BaKSb [F-43m] | r2SCAN+rVV10 | net magnetization 0.00 μB/atom